Calculated properties

When CdInAlTe4 (space group I-4, tetragonal) (start: HSE06) is calculated with G0W0 from HSE06, the lowest direct QP gap from one-shot GW starting from HSE06 is 2.58 eV and the Eg^dir − Eg (HSE06+G0W0) is 0.00 eV.

When TaO2Cl2 (space group P-1, triclinic) is calculated with r2SCAN+rVV10, the volume per atom is 20.1 Å³ per atom.